| crystal | space group | system | theory | remark | result |
|---|---|---|---|---|---|
| tetragonal Zr₄AuIn₃ | P4/mmm, No. 123 | - | PET-OMAD-S (machine-learned potential) | without LO-TO splitting | top zone-centre optical mode 193 1/cm |
| monoclinic Sc₂SeSTe | Cm, No. 8 | - | RPA@r2SCAN | - | excess enthalpy over a mechanical mixture of R3m Sc₂Se₂Te and R3m Sc₂S₂Te 5.478 meV atom⁻¹ |
| (1 0 0) triclinic V₂Mo₁₃ surface | P1̄, No. 2 | 10.2 Å slab | GGA-PBEsol | - | density of states within about 0.2 eV of the Fermi energy 0.747 states/eV per atom |
| Ru3Pt2Ag | Cm | (010) surface, 4.1 Å film | mBEEF | - | work function φ 4.68 eV |
| half-Heusler TiPtGe | F4̄3m, No. 216 | Zr_{Pt} defect, 1 out of 8 | MS0 | doubtful: it includes the strain energy of another functional's geometry | substitution energy 6.11 eV |
| RbLiCl2 | Cmcm | neutral Rb vacancy, 48-atom cell | r2SCAN+D3(BJ) | - | maximum site-projected spin moment 0.101 Bohr magnetons |
| tetragonal ZrPt₅Sb | P4/mmm, No. 123 | - | mBEEF | - | density of states within about 0.4 eV of the Fermi energy 0.423 states/eV per atom |
| (1 0 0) barite-type KBF₄ surface | - | 13.0 Å slab | r2SCAN+rVV10 | - | surface energy per unit area 0.36 J m-2 |
| monoclinic Pt₈AgPd₃Ge₄ | Cm, No. 8 | - | HSE06 hybrid DFT | - | enthalpy of formation -0.45 eV/atom |
| Cs2HfBr2Cl3I | Fmm2 | - | PET-OMat-S+D3(BJ) (machine-learned potential) | - | transverse acoustic velocity vT in polycrystalline form 1.158 km s⁻¹; Debye temperature (elastic) 116.8 K |
| Rh2O3(II)-type Al₂O₃ | - | - | r2SCAN meta-GGA | - | cell parameter a 7.018 Å; cell parameter along the b axis 4.798 Å; cell parameter along the c axis 4.939 Å |
| tetragonal NpCuPO | P4/nmm, No. 129 | neutral V_{O} defect, 32-atom simulation cell | GGA-PBEsol | - | average outward displacement of the defect's nearest neighbors 0.088 Å; largest displacement magnitude among host-lattice atoms 0.119 Å |
| YAu2 | I4/mmm | (001) surface, 13.4 Å film | r2SCAN meta-GGA | - | surface energy per unit area 1.34 J m-2 |
| MgGa2SiN4 | I-42m | (100) surface, 6.8 Å film | GGA-PBEsol | doubtful | work function φ 5.89 eV |
| orthorhombic In₄P₂AsSb | Pmm2, No. 25 | Bi_{P} defect (site 3 of 3), 1 out of 8 | r2SCAN meta-GGA | - | cell parameter a 4.353 Å; cell parameter along the b axis 17.60 Å; cell parameter along the c axis 6.139 Å; average distance from the impurity site to the 4 nearest atoms 2.874 Å; relative change in volume per atom 2.759 % |
| (0 1 0) monoclinic K₃LaF₆ surface | C2/m, No. 12 | 6.7 Å slab | r2SCAN meta-GGA | - | E_vac − E_CBM 1.13 eV |
| monoclinic MgIrP | P2₁/c, No. 14 | Fe_{Ir} defect, 1 out of 8 | mBEEF | - | substitution energy 0.93 eV |
| (1 1 0) orthorhombic WPd₄Au surface | Pmmm, No. 47 | 6.8 Å slab | GGA-PBEsol | - | work function φ 5.23 eV |
| (1 0 0) tetragonal Hg₄ZnS₅ surface | I4̄m2, No. 119 | 4.1 Å slab | GGA-PBEsol | - | E_vac − E_CBM 4.22 eV |
| tetragonal ScB₄ | P4/mbm, No. 127 | Zr_{Sc} defect, 1 out of 8 | r2SCAN meta-GGA | - | cell parameter a 6.929 Å; cell parameter along the c axis 3.905 Å; average distance from the impurity site to the 18 nearest atoms 2.743 Å; relative change in volume per atom -0.110 % |
| tetragonal CaNi₂Ga₂ | I4/mmm, No. 139 | - | BEEF-vdW | - | density of states within about 0.4 eV of the Fermi energy 0.595 states/eV per atom |
| alpha-PbO2 | Pbcn | Sb substituting for Pb, 1 in 8 | MACE-MPA-0 (machine-learned potential) | - | substitution energy -2.78 eV |
| monoclinic Cd₂MgZn₃S₆ | Pm, No. 6 | - | r2SCAN meta-GGA | - | calculated band gap 2.23 eV |
| triclinic Hg₂Zn₄S₃Se₃ | P1, No. 1 | Cd_{Zn} defect (site 2 of 4), 1 out of 8 | HSE06 hybrid DFT | - | calculated widest DOS gap near the Fermi level EF 1.409 eV; calculated occupied-unoccupied gap 1.409 eV |
| ZrCrMo5P4 | Amm2 | - | AM05 | doubtful: it includes the strain energy of another functional's geometry | excess enthalpy over a mechanical mixture of P6̄m2 ZrCr₆P₄ and P6̄m2 ZrMo₆P₄ 19.88 meV atom⁻¹ |
| trigonal Co₂Pd₇Ni₅ | P3m1, No. 156 | - | EAM (force field) | - | B0 158 GPa |
| (1 0 0) tetragonal BaCuSeF surface | P4/nmm, No. 129 | 8.3 Å slab | HISS+SOC | - | E_vac − E_CBM 1.51 eV |
| monoclinic Cd₂SnBr₆ | C2/m, No. 12 | Hg_{Cd} defect, 1 out of 8 | r2SCAN+rVV10 | doubtful: it includes the strain energy of another functional's geometry | substitution energy 1.58 eV |
| triclinic BaPtBi₃ | P1, No. 1 | K_{Ba} defect, 1 out of 6 | HSEsol | - | density of states within about 0.4 eV of the Fermi energy 0.400 states/eV per atom |
| RuPd2Pt6 | Immm | - | r2SCAN meta-GGA | - | density 18.20 g/cm3 |
| monoclinic Mo₃Al₈ | C2/m, No. 12 | Si_{Al} defect (site 2 of 4), 1 out of 24 | r2SCAN meta-GGA | - | density of states within about 0.4 eV of the Fermi energy 0.186 states/eV per atom |
| V2Al | I4/mmm | neutral B interstitial, 27-atom cell, Al-rich | SCAN | doubtful: it includes the strain energy of another functional's geometry | defect formation energy 0.71 eV |